1. Lu–Lu pair (neutral atoms, isolated), lowest state identified, atoms colliding head-on, vs. initial relative kinetic energy: scalar-relativistic CCSD(T) (remark: not checked against measurements) distance of closest approach (at 1 eV) 2.250 Å, distance of closest approach (at 3 eV) 2.041 Å, distance of closest approach (at 10 eV) 1.749 Å, distance of closest approach (at 30 eV) 1.474 Å, distance of closest approach (at 100 eV) 1.194 Å
2. pair of neutral Sc and Fe atoms in vacuum, lowest state identified, atoms colliding head-on, vs. initial relative kinetic energy: scalar-relativistic CCSD(T) (remark: not checked against measurements; less sure, as one determinant describes the pair poorly) distance of closest approach (at 1 eV) 1.556 Å